{"compound": "GeSe", "space_group": "Pmmn, #59", "method": "r²SCAN", "C11 [GPa]": 96.1, "C12 [GPa]": 5.1, "C13 [GPa]": 34.6, "C22 [GPa]": 140, "C23 [GPa]": -12.5, "C33 [GPa]": 27.5}
{"compound": "IrNi4La2Sb3", "space_group": "P-4m2, #115", "method": "r²SCAN", "density of states at the Fermi energy including spin-orbit interaction [per eV per atom]": 0.80}
{"compound": "InLa5Ge2", "space_group": "I4/mcm, #140", "method": "r²SCAN", "log-log slope of magnetic moment versus volume": 1.41, "bulk modulus −V(∂P/∂V) [GPa]": 36.3}
{"compound": "Rb2PoSe4", "space_group": "C2/m", "method": "r2SCAN+SOC", "valence-band spin-splitting energy [meV]": 0.00, "α (VB spin splitting) [eV Å]": 0.00, "conduction-electron spin splitting [meV]": 0.00, "spin-splitting parameter α of the conduction band [eV Å]": 0.00}
{"compound": "CdBaK2As2", "space_group": "Pmc2_1, #26", "method": "r2SCAN+rVV10 shifted to the HSE06 gap", "theoretical absorption onset energy minus bandgap [eV]": 0.14, "direct absorption edge (α = 10 μm⁻¹) [eV]": 2.08, "589 nm absorption coefficient due to k-conserving transitions [per μm]": 11, "limiting efficiency of a 0.5-micrometre-thick solar cell based on the direct absorption spectrum [%]": 22.2}
{"compound": "HgYTlS3", "space_group": "Cmcm, #63", "method": "r2SCAN+SOC", "valence-band spin-splitting energy [meV]": 0.00, "α (VB spin splitting) [eV Å]": 0.00, "conduction-electron spin splitting [meV]": 0.00, "spin-splitting parameter α of the conduction band [eV Å]": 0.00}
{"compound": "Ba2YbB2O6Cl", "space_group": "P2_1/m, #11", "method": "r²SCAN", "300 K effective density of valence-band states N_V [per cm³]": 2.1e+20, "splitting between the top valence band and the next same-spin band [eV]": 0.00, "absolute energy difference between the majority- and minority-spin VBMs [eV]": 0.23}
{"compound": "VSbSe4O12", "space_group": "P2_1/c, #14", "method": "HSE06", "theoretical bandgap energy [eV]": 2.86}
{"compound": "Ni2ThH2", "space_group": "P6/mmm, #191", "method": "r²SCAN", "6d-projected local density of states at the Fermi level per eV per thorium atom": 0.81, "5f-projected local density of states at the Fermi level per eV per thorium atom": 0.29, "3d-projected local density of states at the Fermi level per eV per nickel atom": 0.40, "1s-projected local density of states at the Fermi level per eV per hydrogen atom": 0.030}
{"compound": "C3HAg2N3O3", "space_group": "C2/c, #15", "method": "r2SCAN+rVV10", "number of electrons in occupied 2p states per N atom": 3.5, "DOS-weighted average of E − E_VBM over occupied N 2p states [eV]": -5.14, "number of electrons in occupied 1s states per H atom": 0.4, "DOS-weighted average of E − E_VBM over occupied H 1s states [eV]": -8.99}
{"compound": "Zn2AgSr4", "space_group": "I4/mmm, #139", "method": "r²SCAN", "magnetic moment per atom [μB per atom]": 0.00}
{"compound": "Cu3Pt4Mn", "space_group": "I4/mmm, #139", "method": "r²SCAN", "3d-projected local density of states at the Fermi level per eV per manganese atom": 0.22, "5d-projected local density of states at the Fermi level per eV per platinum atom": 0.38, "3d-projected local density of states at the Fermi level per eV per copper atom": 0.21}
{"compound": "Pu2CaBa3O9", "space_group": "P-3m1, #164", "method": "r²SCAN", "magnetic moment per atom [μB per atom]": 0.00}
{"compound": "Au5Cu6Pt", "space_group": "Immm, #71", "method": "r²SCAN", "theoretical band gap with SOC [eV]": 0.00}
{"compound": "Fe2Rh3Ir5", "space_group": "C2/m", "method": "r²SCAN", "3d-projected local density of states at the Fermi level per eV per iron atom": 0.58, "4d-projected local density of states at the Fermi level per eV per rhodium atom": 0.85, "5d-projected local density of states at the Fermi level per eV per iridium atom": 0.78}
{"compound": "AlCu5", "space_group": "C2/m, #12", "method": "r²SCAN", "distance between nearest copper atoms [Å]": 2.54, "nearest-neighbour Cu–Al distance [Å]": 2.56}
{"compound": "IrFeMgO6", "space_group": "P-31c, #163", "method": "r2SCAN+U", "remark": "metallic, and in good metals electrons carry most of the heat", "Pugh's ratio B/G": 1.91, "longitudinal speed of sound [km s⁻¹]": 6.59, "speed of sound (transverse waves) [km s⁻¹]": 3.66, "mean sound velocity v_m [km s⁻¹]": 4.07, "Debye temperature θ_D [K]": 557, "glass limit of κ_lat [W/m-K]": 1.6}
{"compound": "Ga5Ir6Mg", "space_group": "Cmmm, #65", "method": "r²SCAN", "formation energy per atom [eV/atom]": -0.51}
{"compound": "Sn5Pt3Mg", "space_group": "C2/c, #15", "method": "r²SCAN", "mean atomic volume [Å³ per atom]": 21.9}
{"compound": "RaSbO2Br", "space_group": "Cmcm", "method": "HSE06", "theoretical E_g^dir [eV]": 3.62, "theoretical band gap with SOC [eV]": 3.59, "theoretical lowest direct bandgap including spin-orbit interaction [eV]": 3.61}
{"compound": "C15H12ClN3O", "space_group": "P-1, #2", "method": "r2SCAN+rVV10", "energy above the convex hull [meV atom⁻¹]": 285, "crystal binding energy relative to isolated atoms [eV/atom]": 5.11, "ρ [g/cm³]": 1.55}
{"compound": "OsCa3LiO6", "space_group": "R-3c, #167", "method": "HSE06", "theoretical bandgap energy [eV]": 2.71}
{"compound": "ThCeKTe6", "space_group": "Amm2, #38", "method": "r2SCAN+rVV10", "formation energy per atom [eV/atom]": -1.25}
{"compound": "Al2Au5Cu5", "space_group": "C2/m, #12", "method": "r²SCAN", "Im ε_inter at ħω = 0.5 eV": 135, "Im ε_inter at ħω = 0.75 eV": 51, "Im ε_inter at ħω = 1 eV": 23, "Im ε_inter at ħω = 1.25 eV": 12, "Im ε_inter at ħω = 1.5 eV": 7.1, "Im ε_inter at ħω = 2 eV": 5.2}